{"compound": "ordered Sr₀.₂₅Ca₀.₇₅O", "space_group": "#221", "system": "+3% biaxial strain in the (001) plane", "method": "PBEsol+D3(BJ)", "calculated bandgap energy [eV]": 2.98}
{"compound": "BaSrZn4", "space_group": "P6/mmm", "method": "HSE12", "calculated bandgap energy [eV]": 0.00}
{"compound": "TiTaNbIr", "space_group": "#216", "method": "HSE", "calculated bandgap energy [eV]": 0.00}
{"compound": "In₂Sb₂S₃Se₃", "space_group": "#160", "system": "+2% biaxial strain in the (0001) plane, other dimensions held", "method": "rVV10", "calculated bandgap energy [eV]": 0.70}
{"compound": "AgCu₂SbTe₄", "space_group": "#121", "system": "at 2 GPa", "method": "optB86b-vdW", "calculated bandgap energy [eV]": 0.00}
{"compound": "Cu2HgTiS4", "space_group": "I-42m", "method": "r²SCAN+rVV10", "calculated bandgap energy [eV]": 0.48}
{"compound": "ordered AlP₀.₇₅As₀.₂₅", "space_group": "#115", "system": "-1.6% uniaxial strain along [100]", "method": "revTPSS", "calculated bandgap energy [eV]": 1.24}
{"compound": "Cu₂MnGeS₂Te₂", "space_group": "#42", "method": "HSE", "calculated bandgap energy [eV]": 0.93}
{"compound": "BaCdOSe", "space_group": "#186", "method": "HSE", "calculated bandgap energy [eV]": 2.63}
{"compound": "ordered SrS₀.₂₅Se₀.₇₅", "space_group": "#123", "method": "BLYP", "calculated bandgap energy [eV]": 2.68}
{"compound": "In₆NP₂As₃", "space_group": "#156", "method": "rev-vdW-DF2", "calculated bandgap energy [eV]": 0.00}
{"compound": "MgLa₂TiO₆", "space_group": "#12", "system": "-1.2% uniaxial strain along [001]", "method": "HSE", "calculated bandgap energy [eV]": 5.04}
{"compound": "Al₂Te₅", "space_group": "#36", "method": "rVV10", "calculated bandgap energy [eV]": 0.96}
{"compound": "HfNbMo2C4", "space_group": "Pmm2", "method": "HSE", "calculated bandgap energy [eV]": 0.00}
{"compound": "CrAu₃", "space_group": "#221", "system": "on the lattice of CrIr3", "method": "GGA-PBEsol", "calculated bandgap energy [eV]": 0.00}
{"compound": "Ca₂LaNbO₆", "space_group": "#146", "method": "HSE", "calculated bandgap energy [eV]": 5.29}
{"compound": "KSnS₃", "space_group": "#2", "method": "r²SCAN", "calculated bandgap energy [eV]": 1.77}
{"compound": "hexagonal diamond Si", "space_group": "#194", "system": "+3% biaxial strain in the (10-10) plane", "method": "QSGW", "calculated bandgap energy [eV]": 0.73, "lab value": "unstrained Si (4H, P63/mmc): optical gap 1.2 eV (single crystal)"}
{"compound": "CoGe2", "space_group": "Cmce", "system": "+3% biaxial strain in the (100) plane", "method": "vdW-DF3-opt2", "calculated bandgap energy [eV]": 0.00, "lab value": "unstrained CoGe2 (phase not stated): band gap 0 eV (metallic, no gap)"}
{"compound": "CaGeAs₂", "space_group": "#122", "method": "GGA-PBEsol", "calculated bandgap energy [eV]": 0.19}
{"compound": "CaZnTa₂N₂O₄", "space_group": "#121", "method": "HSE", "calculated bandgap energy [eV]": 2.22}
{"compound": "TiIr3", "space_group": "R-3m", "method": "MS1", "calculated bandgap energy [eV]": 0.00}
{"compound": "Li₂PtH₆", "space_group": "#225", "system": "+1.2% biaxial strain in the (001) plane", "method": "HSE", "calculated bandgap energy [eV]": 3.91}
{"compound": "HfMoSe₃Te", "space_group": "#156", "method": "rVV10", "calculated bandgap energy [eV]": 0.00}